{"formula": "fluorinated alpha-Al₂O₃ (0001) bearing 5.1 on-top F/nm² and 5.1 bridge-bonded F/nm²", "case": "recoil ejection of Al from the surface, Al kicked along the outward surface normal with 24.94 eV, bonded by 5 Al-O and 1 Al-F bonds, 3.24 Å beneath the topmost atom, 1.37 nm² supercell, T = 0 K, single trajectory", "xc": "r2SCAN molecular dynamics", "rise of the Al (at 33.89 fs) [Å]": 3.57, "rise of the Al (at 39.78 fs) [Å]": 4.01, "rise of the Al (at 47.28 fs) [Å]": 4.54, "rise of the Al (at 55.07 fs) [Å]": 5.07, "rise of the Al (at 61.79 fs) [Å]": 5.51, "rise of the Al (at 70.11 fs) [Å]": 6.04}